Calculations on Fᵢ-Cl_O in m-ZrO₂ (charge -1, spin 1/2, on the O site with 3 Zr at a mean 2.09 Å, about C1 symmetry, nucleus: Cl with 4 Zr at 2.48 to 2.85 Å, 5 O at 2.54 to 2.82 Å and 1 F at 2.55 Å, part of the defect, 2.48 Å from the atom with the most spin) with r2SCAN on HSE06 geometries (remark: the isotropic part lacks core polarization; in a test radical the isotropic part was over 25% off the all-electron value) yield a ³⁵Cl isotropic hyperfine coupling constant of -2.90 MHz and an anisotropic HFCC b for ³⁵Cl (A∥ = a_iso + 2b) of -0.30 MHz.